Simulation summary

Within SCAN, BaB2GeO6 (R-3, #148) (remark: doubtful) is found to have a m_h* (harmonic average over directions) of 2.303 m₀. Within HSE, Ag2CdCa3Ga2S8 (P1, #1) (at 8 GPa) is found to have a calculated E_g (direct) of 3.050 eV. Hf2TaWNi2Si6 (Cm) was studied in GGA-PBEsol, where its enthalpy of formation equals -0.48 eV atom⁻¹. Within PET-OMat-S (machine-learned potential), PtNi2Cu3 (Amm2, #38) is found to have a G_Hill of 65.14 GPa, an E_Hill of 174.1 GPa, a VRH Poisson's ratio of 0.337, a speed of sound (longitudinal, polycrystalline) of 4.809 km s⁻¹, an aggregate shear-wave velocity V_S of 2.387 km s⁻¹ and a Debye characteristic temperature from elastic data of 346.6 K. Within PET-OMat-S (machine-learned potential), Hf2Ni4ZnGa (P-31m, #162) is found to have an aggregate shear-wave velocity V_S of 2.406 km s⁻¹ and a Debye characteristic temperature from elastic data of 330.4 K. Within rev-vdW-DF2, ordered Hf0.2Ti0.8SeTe (P3m1, #156) is found to have an enthalpy of formation of -0.94 eV atom⁻¹. H3PO4 (Cm) was studied in mTASK (remark: doubtful), where its m_h* (harmonic average over directions) equals 4.184 m₀. Hf2MoCo6Al3 (P4/mmm) (+2.4% biaxial strain in the (001) plane) was studied in GGA-PBEsol, where its (001) out-of-plane strain equals -2.262 %. Sc4FeAl3 (P4/mmm, #123) (+2.4% biaxial strain in the (001) plane, other dimensions held) was studied in GGA-PBEsol, where its average DOS within approximately ±0.2 eV of the Fermi level equals 0.405 states/eV per atom and its half-trace of the in-plane stress tensor (compression negative) equals 4.572 GPa. Within GGA-PBEsol, TiRu5CoAl5 (I-4m2) is found to have an enthalpy of formation of -0.67 eV atom⁻¹. Within HSE06+D3, ordered In0.375Ga0.625Se0.625S0.375 (P3m1, #156) (at 0.5 GPa) is found to have a calculated E_g (direct) of 1.701 eV. C6H8N2 (P2_1/c, #14) (at 4.5 GPa) was studied in PET-MAD-S 1.6+D3(BJ) (machine-learned potential), where its softest optical mode frequency at q = 0 (negative if unstable) equals 98.45 cm⁻¹. Within GGA-PBEsol, BeAg2SiS4 (C2, #5) (C2 order) is found to have an electron band mass of 0.35 m₀. Within OFR2, C4S6 (P2_1/c, #14) is found to have a calculated energy band gap of 1.52 eV. Ta3Mo4 (I4/mmm) was studied in EAM (force field), where its second-order elastic constant C44 equals 100.7 GPa, its VRH Poisson's ratio equals 0.319, its speed of sound (longitudinal, polycrystalline) equals 5.119 km s⁻¹, its aggregate shear-wave velocity V_S equals 2.639 km s⁻¹ and its Debye characteristic temperature from elastic data equals 345.2 K. Within MACE-MPA-0 (machine-learned potential), Hf3RhFe2Al3 (P-62m, #189) (remark: without LO-TO splitting) is found to have a highest Γ-point phonon frequency of 289 cm⁻¹. CaO2 (Pna2_1, #33) was studied in DD-r2SCANH, where its calculated energy band gap equals 7.41 eV. Within r2SCAN+SOC, Zn2In2GaGe (P-1, #2) (P-1 order with 67% unlike pairs) (remark: doubtful: it includes the strain energy of another functional's geometry) is found to have an enthalpy of formation of 0.11 eV atom⁻¹. Within PET-OMat-S (machine-learned potential), scheelite-type BaWO4 (-2.25% biaxial strain in the (001) plane, other dimensions held) is found to have an energy relative to the unstrained structure of 8.233 meV atom⁻¹ and a half-trace of the in-plane stress tensor (compression negative) of -3.536 GPa. Within GGA-PBEsol, ordered LiIn0.5Ga0.5S0.5Se1.5 (P1, #1) is found to have an enthalpy of formation of -0.89 eV atom⁻¹. Within PBEsol+DMFT, Sc2NbAs3 (I4/mmm, #139) is found to have a maximum dynamically screened moment of a d shell in the paramagnetic state of 0.354 μB, a maximum instantaneous local moment of a d shell of 1.798 μB and a quasiparticle mass enhancement of 1.185. Hf2WS2Se4 (P3m1, #156) (-2.4% uniaxial strain along [1-100]) was studied in rev-vdW-DF2, where its energy relative to the unstrained structure equals 4.209 meV atom⁻¹ and its uniaxial stress (tension positive) equals -1.917 GPa. Within PET-OMat-S (machine-learned potential), CoPtNi2Al4 (I4mm, #107) is found to have an enthalpy of formation of -0.70 eV atom⁻¹. Within MACE-MPA-0 (machine-learned potential), TiCoGe (P6_3mc, #186) (remark: without LO-TO splitting) is found to have a highest Γ-point phonon frequency of 278 cm⁻¹. Within r²SCAN, Cd2Hg2Zn4SeS7 (Pm) is found to have a shortest bond length from Zn to its first coordination sphere of 2.313 Å and a longest Zn–X distance (X = first-shell neighbor) of 2.492 Å. MgPb4S5 (R-3m, #166) was studied in MACE-MPA-0 (machine-learned potential), where its enthalpy of formation equals -0.68 eV atom⁻¹. W3MoO12 (Pmmm) (+1.6% biaxial strain in the (010) plane) was studied in vdW-DF, where its average volume per atom equals 14.5 Å3/atom. Ag2CoNiAl4 (P4mm, #99) was studied in PBEsol+SOC, where its average DOS within approximately ±0.2 eV of the Fermi level equals 0.321 states/eV per atom, its highest spin moment of any atom equals 0.508 μB and its maximum on-site orbital magnetic moment (absolute value) equals 0.021 μB. Within r²SCAN, ordered Sr0.5Ca0.5N2 (C2, #5) (at 8 GPa) is found to have a cell length a of 6.248 Å, a lattice parameter b of 3.924 Å, a c of 6.474 Å, a density of 3.966 g/cc, an average nearest-neighbour interatomic distance of 1.600 Å and a shortest bond length from N to its first coordination sphere of 1.233 Å. C6H5BrN2 (P-1) was studied in EV93 (remark: doubtful), where its m_h* (harmonic average over directions) equals 4.715 m₀. Within GGA-PBEsol, CdZnS2 (P-4m2) (-0.8% biaxial strain in the (110) plane) (remark: without LO-TO splitting) is found to have a highest Γ-point phonon frequency of 315 cm⁻¹. CuInF4 (P-43m, #215) (at 4 GPa) was studied in PET-OMAD-S (machine-learned potential), where its average volume per atom equals 15.5 Å3/atom.